Calculated properties

[TASK on r2SCAN geometries] β-phase Ga2O3 (C2/m) doped on Ga sites to Al/(Al + Ga) = 1.67 at.% (6.3×10²⁰ Al atoms/cm³), periodic array of neutral dopants, site beside 6 O, at the undoped r2SCAN lattice, site symmetry m, no spin-orbit coupling (remark: not checked against measurements; another form is close in energy, and other methods may prefer it): free carriers per dopant in the host bands = 0.00
[HSE06] monoclinic hafnium(IV) oxide (P21/c), Ni on the Hf site (NiHf), net spin 2 μB at charge +2 and 1 μB at charge +1 (remark: the same atoms are lower as another defect; the host itself traps this carrier about as well): (+2/+1) charge transition level above the VBM = 0.33 eV, (+2/+1) charge transition level below the CBM = 5.39 eV